Computed values

transition-state theory on r²SCAN+rVV10 (no better than guessing on published processes) predicts that the initial uptake of MoCl5 after the inhibitor pyridine (100 Pa; a full layer wherever it stays) on bare Mo(110) against amorphous Si3N4 having 4.3 NH2 and 4.3 NH sites per nm² (precursor at 10 Pa) (remark: this method missed its lab check on sticking probabilities; first steps on ideal surfaces, not a film's selectivity; one patch of a glass that a learned potential made; the slab has a lower form; this approach missed its lab check on selectivity; uptake on Mo(110) may be too high; uptake on Si3N4 may be too high) has a log10 of the ratio of the uptake rate on Mo(110) to that on Si3N4 at 250 °C of 0.0 and a log10 of the ratio of the uptake rate on Mo(110) to that on Si3N4 at 400 °C of 0.1.